Calculated properties

MgO$_{3}$Si (No. 155), +2.4% uniaxial strain along [1-100] by HSE06@PBE → computed band-gap energy 6.59 eV; vs expt.: unstrained MgO3Si (enstatite, Pbca): band gap 8.8 eV (300 K, normal-incidence specular reflectance)